With HSE12s, we obtain for the (111) surface of ThS2 [Fm-3m] (11.4 Å film) a theoretical smallest direct gap of 3.506 eV.
Calculations on a sheet of NaTaBr6 [C2/m] (1 layer) with HSE06+D3 yield a theoretical smallest direct gap of 3.038 eV and a hole mass (harmonic mean over directions) of 2.110 m_e.